Calculated properties

| Crystal | Space group | Case | Method | Result |
|---|---|---|---|---|
| In3AsSb2 | Imm2 | - | PBEsol | lowest optical-branch frequency at the BZ center (negative for an imaginary mode) 39.24 cm⁻¹; average κ_L at 300 K 10.13 W/mK; directionally averaged lattice thermal conductivity at 300 K without isotope scattering 10.16 W/mK |
| Na₂PdH₆ | Fm3̄m | +1% strain applied along the [001] axis | PBEsol | lowest optical-branch frequency at the BZ center (negative for an imaginary mode) 139.6 cm⁻¹; average high-frequency dielectric constant 3.625; directionally averaged long-wavelength refractive index 1.904; signed birefringence (n_ε − n_ω) -0.001 |